Calculated properties

When Ga2B3N3Sb2 (Cm) is calculated with PBE, the cell volume per atom is 13.6 Å³ per atom.
We ran PET-OMAD-S (machine-learned potential) on AuAg3In (R3m) (-3% isotropic strain within the (0001) plane) and found that its cell volume per atom is 17.4 Å³ per atom.